interstitial H near the interface of SiO₂ on the polar faces of Al₀.₂₅Ga₀.₇₅N, 4.8 Å into the Al0.25Ga0.75N from interface 2, the N face, (000-1), of Al0.25Ga0.75N against SiO2, bonded to 1 N at charge +1, bonded to 3 Al at charge -1
functional: TASK
remark: one site in one model; the same calculation in HSE06 missed its lab check
transition level above valence band of Al0.25Ga0.75N (+1/-1): 2.27 eV

nitrogen dangling bond with three Ga neighbours plus an added F atom, near the interface of Si₃N₄ grown on the polar faces of Al₀.₂₅Ga₀.₇₅N, 1.0 Å into the Al0.25Ga0.75N from interface 2, the N face, (000-1), of Al0.25Ga0.75N against Si3N4
functional: hybrid DFT (HSE06)
remark: one site in one model; a lower structure may be missing; the passivant doesn't stay bonded at the defect; the defect moves or rebonds away from this site; a nearby site is lower; a lower state of another sort isn't counted; its depth differs with its charge; this method missed its lab check
transition level above valence band of Al0.25Ga0.75N (0/-1): 1.23 eV